- CrAsTe (space group Pca21), (100) face, 6.3 Å thick film: DFT (r2SCAN) surface energy 0.64 J/m²
- MgSc3In (space group Cmcm), (001) face, 9.3 Å thick film: vdW-DF-cx (remark: doubtful: it includes the strain energy of another functional's geometry) surface energy 1.38 J/m²
- Ta5Mo4 (space group I4/mmm), (110) face, 20.4 Å thick film: mBEEF (remark: doubtful: it includes the strain energy of another functional's geometry) surface energy 2.68 J/m²
- Ca5MnP4 (space group Cm), (010) face, 4.0 Å thick film: MACE-MPA-0 (machine-learned potential) (remark: not the ground state) surface energy 0.67 J/m²
- PrCoGe (space group P4/nmm), (100) face, 4.1 Å thick film: BEEF-vdW (remark: doubtful: it includes the strain energy of another functional's geometry) surface energy 1.06 J/m²
- NbAu2 (space group Cmcm), (001) face, 4.8 Å thick film: DFT (PBEsol) surface energy 1.20 J/m²
- ScZrSnC (space group P63mc), (11-20) surface, 5.0 Å film: hybrid DFT (HSE06) (remark: doubtful: it includes the strain energy of another functional's geometry) surface energy 1.92 J/m²
- CoNi3Al3 (space group Imm2), (100) face, 4.0 Å thick film: EAM (force field) surface energy 2.37 J/m²
- Sr2Ga3 (space group Fdd2), (100) surface, 13.0 Å film: hybrid DFT (HSE06) (remark: doubtful: it includes the strain energy of another functional's geometry) surface energy 0.70 J/m²
- CaPt2 (space group P63/mmc), (10-10) face, 4.6 Å thick film: SOGGA (remark: doubtful: it includes the strain energy of another functional's geometry) surface energy 1.53 J/m²
- ZrMnGe (space group Pnma), (010) surface, 3.7 Å film: vdW-DF-C09 (remark: doubtful: it includes the strain energy of another functional's geometry) surface energy 2.43 J/m²
- Rb2TeCl2Br4 (space group I4/m), (101) surface, 6.1 Å film: rev-vdW-DF2 (remark: doubtful: it includes the strain energy of another functional's geometry) surface energy 0.14 J/m²
- Sr2AuN (space group R-3m), (11-20) face, 7.6 Å thick film: r2SCAN+SOC (remark: doubtful: it includes the strain energy of another functional's geometry) surface energy 0.74 J/m²
- ZnO (space group Pbca), (001) surface, 8.4 Å film: DFT (r2SCAN) surface energy 1.25 J/m²
- InAlSb2 (space group P-4m2), (100) face, 11.2 Å thick film: PET-OMAD-S (machine-learned potential) surface energy 0.50 J/m²
- MgZn3Se3Te (space group R3m), (11-20) face, 10.3 Å thick film: optB86b-vdW (remark: doubtful: it includes the strain energy of another functional's geometry) surface energy 0.47 J/m²
- TiCuGeSi (space group P4/nmm), (101) face, 10.0 Å thick film: DFT (PBEsol) surface energy 2.06 J/m²
- WPd4 (space group I4/m), (001) surface, 9.6 Å film: HISS+SOC (remark: doubtful: it includes the strain energy of another functional's geometry) surface energy 2.18 J/m²
- Rb2NaIrBr6 (space group P-3m1), (11-20) face, 11.0 Å thick film: DFT (r2SCAN) surface energy 0.16 J/m²
- Ca2Cu2AsSb (space group P-6m2), (11-20) face, 6.4 Å thick film: MACE-MPA-0 (machine-learned potential) surface energy 0.87 J/m²
- Co2Pt3Ni (space group P-3m1), (0001) surface, 19.3 Å film: DFT (PBEsol) surface energy 1.50 J/m²
- W2Cr (space group Cmcm), (001) face, 8.7 Å thick film: DFT (PBEsol) surface energy 3.47 J/m²
- NbRu2NiAl2 (space group Amm2), (010) face, 8.4 Å thick film: vdW-DF3-opt1 (remark: doubtful: it includes the strain energy of another functional's geometry) surface energy 2.24 J/m²
- AgAl3 (space group P4/nmm), (110) surface, 10.2 Å film: DFT (PBEsol) surface energy 1.11 J/m²